zinc blende gallium(III) phosphide (F-43m, No. 216), As_Ga defect, charge -1, spin 1/2, about C3v symmetry, nucleus: P with 3 Ga at 2.32 Å, 3.17 Å from the atom with the most spin | PBEsol on HSE06 geometries (remark: a mean over unlike nuclei or directions) | Voronoi spin population of the atom: 0.035 electrons
amorphous indium-zinc oxide (1:5 In:Zn), Zn atom (neighbours O at 1.87, 1.92, 1.99 and 2.43 Å; nearest metal Zn at 2.60 Å; 2.4 Å from the defect) at interstitial H (charge +1; as a hydroxyl; nearest metals Zn at 2.4 Å, Zn at 2.4 Å, Zn at 2.5 Å, In at 2.7 Å and Zn at 2.7 Å) | LAK on r2SCAN geometries (remark: such values missed their lab check; a learned potential made the glass) | nuclear quadrupole coupling constant C_Q of ⁶⁷Zn: 45.5 MHz | quadrupolar asymmetry: 0.30
SiO2(101) surface (α-cristobalite) bearing 4.9 OH/nm² as single silanols, reaction O-H* + Ni(dmamp)2 → O-Ni(dmamp)* + Hdmamp (first ligand exchange; dmamp = 1-dimethylamino-2-methyl-2-propoxo), 1.63 nm² slab cell | transition-state theory on r2SCAN+rVV10 (remark: this method missed its lab check on barriers; a higher saddle may lie on the way; a lower path may exist; a spin crossing wasn't calculated; the products lie above the transition state) | base-10 logarithm of the rate constant (s⁻¹) at 100 °C, with the adsorbed state as the initial state: 7.6 | base-10 logarithm of the rate constant (s⁻¹) at 200 °C, with the adsorbed state as the initial state: 8.7 | base-10 logarithm of the rate constant (s⁻¹) at 300 °C, with the adsorbed state as the initial state: 9.5 | base-10 logarithm of the rate constant (s⁻¹) at 400 °C, with the adsorbed state as the initial state: 10.0
pristine Ta(110), ordered monolayer of the carboxylic acid C12H24O2 (R-COOH → RCOO* + ½ H2, R = undecyl), coverage 3.72 molecules nm⁻², 2 per surface cell | rev-vdW-DF2 (remark: this kind of calculation missed its lab check; a carboxylate has bent over, and binds through its carbon too) | d_SAM (top uncoated-surface atom to top adsorbate atom, excl. H): 11.4 Å
reaction H2O* + F* → HF* + OH* on the Ir(100) surface | harmonic transition-state theory on r2SCAN+rVV10//rev-vdW-DF2 (remark: the same calculation in rev-vdW-DF2 missed its lab check on barriers; a lower minimum lies just before the saddle) | lg(kf/s⁻¹) at 200 °C, site-normalised, unit coverages: 13.0 | lg(kf/s⁻¹) at 300 °C, site-normalised, unit coverages: 12.7 | lg(kf/s⁻¹) at 400 °C, site-normalised, unit coverages: 12.4
In_Si near the a-SiO2/a-InGaZnO4 interface, at a depth of 5.8 Å in amorphous SiO2 from interface 2, 4-fold coordinated by O | HSE06 (remark: one site in one model; a metastable level; this method missed its lab check; includes rebonding) | vertical defect level above the valence band edge of amorphous InGaZnO4, charge state 0 to -1: 2.98 eV | reorganization energy in the final charge state, q = 0 → -1: 2.04 eV | mass-weighted distortion ΔQ (0/-1): 11.0 amu^½ Å
reaction of Ti(C6H6)2 vapor with 18 equiv of H2 gas yielding solid titanium and 12 equiv of CH4 gas | optB88-vdW//rev-vdW-DF2 (remark: this method missed its lab check, putting depositions too far uphill) | reaction energy without zero-point or thermal corrections: -12.52 eV | free energy change of the reaction at 200 °C, 1 bar of each gas: -6.50 eV | free energy change of the reaction at 300 °C, 1 bar of each gas: -5.82 eV | free energy change of the reaction at 400 °C, 1 bar of each gas: -5.08 eV
gaseous CoCl2(NMe3), name: dichloro(trimethylamine)cobalt | G0W0@ωB97X-D3(BJ)//ωB97X-D3(BJ) (remark: not checked against measurements) | binding energy of occupied level 25 counted down from the HOMO, degenerate levels counted once: 17.7 eV | binding energy of occupied level 26 counted down from the HOMO, degenerate levels counted once: 17.8 eV | binding energy of occupied level 27 counted down from the HOMO, degenerate levels counted once: 21.1 eV | binding energy of occupied level 28 counted down from the HOMO, degenerate levels counted once: 23.6 eV | binding energy of occupied level 29 counted down from the HOMO, degenerate levels counted once: 23.7 eV | binding energy of occupied level 30 counted down from the HOMO, degenerate levels counted once: 24.1 eV